InGaAl₅As₇ (Cm), [010] axis strained uniaxially by -2% / GGA-PBE / longest Al bond length in the first coordination shell: 2.500 Å / average Poisson strain: 0.481 %
monoclinic aluminum niobate, [100] axis strained uniaxially by -0.5% / GGA-PBE / longest Al bond length in the first coordination shell: 1.996 Å / average Poisson strain: 0.145 %
GaAl₂P₃ (C222) / GGA-PBEsol / longest Al bond length in the first coordination shell: 2.367 Å
Nb3Al5 (Pmmm), +1.5% biaxial strain in the (001) plane / GGA-PBEsol / longest Al bond length in the first coordination shell: 3.006 Å / perpendicular strain ε⊥ along the (001) normal: -1.554 %
Ni₂AgCuAl₂ (Amm2), biaxially strained by +2.4% in the (001) plane / GGA-PBEsol / longest Al bond length in the first coordination shell: 3.157 Å / perpendicular strain ε⊥ along the (001) normal: -1.255 %
TiMoAl₄ (Amm2), biaxially strained by +1% in the (010) plane / GGA-PBEsol / longest Al bond length in the first coordination shell: 2.905 Å / perpendicular strain ε⊥ along the (010) normal: -1.039 %
Al6Sb5As (Pm), +1.5% uniaxial strain along [100] / GGA-PBEsol / longest Al bond length in the first coordination shell: 2.720 Å / average Poisson strain: -0.390 %
Ga₃Al₃P₅As (Pmm2), [100] axis strained uniaxially by -1% / GGA-PBE / longest Al bond length in the first coordination shell: 2.463 Å / average Poisson strain: 0.231 %
WMoCu3Al3 (Pmm2), +0.8% uniaxial strain along [100] / GGA-PBE / longest Al bond length in the first coordination shell: 2.848 Å / average Poisson strain: -0.331 %
PtNiAl₂ (Pmn2₁), [010] axis strained uniaxially by -1.5% / GGA-PBE / longest Al bond length in the first coordination shell: 2.928 Å / average Poisson strain: 0.382 %
InAl₂As₃ (C222) / GGA-PBEsol / longest Al bond length in the first coordination shell: 2.483 Å
Al₄B₃P₇ (Cm), biaxially strained by -0.5% in the (001) plane / GGA-PBE / longest Al bond length in the first coordination shell: 2.405 Å / perpendicular strain ε⊥ along the (001) normal: 0.243 %
ordered In₀.₇₅Al₀.₂₅P (Cm), [001] axis strained uniaxially by -2.4% / r²SCAN / longest Al bond length in the first coordination shell: 2.420 Å / average Poisson strain: 0.660 %
ScGaAl2N4 (Pm), +1.5% biaxial strain in the (010) plane / GGA-PBEsol / longest Al bond length in the first coordination shell: 1.963 Å / perpendicular strain ε⊥ along the (010) normal: -1.032 %
Cu₃In₂AlO₆ (C2/m), biaxially strained by +1% in the (001) plane / GGA-PBEsol / longest Al bond length in the first coordination shell: 2.019 Å / perpendicular strain ε⊥ along the (001) normal: -0.951 %
Ga₂AlInAs₃Sb (Pmm2), biaxially strained by -3% in the (010) plane / GGA-PBEsol / longest Al bond length in the first coordination shell: 2.451 Å / perpendicular strain ε⊥ along the (010) normal: 2.199 %
TaAlF₅ (Immm) / PBE+D3(BJ) / longest Al bond length in the first coordination shell: 1.858 Å
Al2B4N5P (Cm), at 1.5 GPa / r2SCAN+rVV10 / longest Al bond length in the first coordination shell: 1.854 Å / volume strain εV: -3.814 %
Al6PAs5 (Pm), -1.5% biaxial strain in the (001) plane / r²SCAN / longest Al bond length in the first coordination shell: 2.457 Å / perpendicular strain ε⊥ along the (001) normal: 0.753 %
In2GaAlN4 (Cm), +2% biaxial strain in the (001) plane / GGA-PBE / longest Al bond length in the first coordination shell: 2.014 Å / perpendicular strain ε⊥ along the (001) normal: -1.606 %
LiCaAlP₂ (Pmmm) / GGA-PBE / longest Al bond length in the first coordination shell: 2.449 Å
lanthanum aluminate (Imma), at 2 GPa / GGA-PBEsol / longest Al bond length in the first coordination shell: 1.893 Å / volume strain εV: -0.990 %
Sc₄InAl₃N₈ (C2/m), [100] axis strained uniaxially by +1% / GGA-PBE / longest Al bond length in the first coordination shell: 2.370 Å / average Poisson strain: -0.237 %
Co₃Al₅ (Pm), biaxially strained by -1% in the (001) plane / GGA-PBEsol / longest Al bond length in the first coordination shell: 2.898 Å / perpendicular strain ε⊥ along the (001) normal: 0.706 %
Co2Ni5Al7 (P2/m), -1.2% biaxial strain in the (010) plane / DFT-LDA / longest Al bond length in the first coordination shell: 2.848 Å / perpendicular strain ε⊥ along the (010) normal: 1.701 %
In₂Ga₃Al₃N₈ (Pm), biaxially strained by -3% in the (001) plane / r²SCAN / longest Al bond length in the first coordination shell: 1.904 Å / perpendicular strain ε⊥ along the (001) normal: 1.557 %
Sc2InAl3N6 (Amm2), +2% biaxial strain in the (001) plane, other dimensions held / GGA-PBE (remark: doubtful) / longest Al bond length in the first coordination shell: 2.243 Å
Ir₂CoAl₃ (C2/m), [010] axis strained uniaxially by +2.4% / GGA-PBEsol / longest Al bond length in the first coordination shell: 3.107 Å / average Poisson strain: -0.618 %
InGaAl₂As₂Sb₂ (Pm), biaxially strained by +1.2% in the (001) plane / r²SCAN / longest Al bond length in the first coordination shell: 2.649 Å / perpendicular strain ε⊥ along the (001) normal: -0.614 %
Al₃PAs₂ (Imm2), [010] axis strained uniaxially by -1% / GGA-PBEsol / longest Al bond length in the first coordination shell: 2.448 Å / average Poisson strain: 0.258 %
Ta3Al5 (Pmmm), +2% biaxial strain in the (001) plane / GGA-PBE / longest Al bond length in the first coordination shell: 2.999 Å / perpendicular strain ε⊥ along the (001) normal: -1.953 %
Ga₂Al₂GeO₈ (Cm), biaxially strained by -0.8% in the (001) plane / GGA-PBE / longest Al bond length in the first coordination shell: 1.999 Å / perpendicular strain ε⊥ along the (001) normal: 0.543 %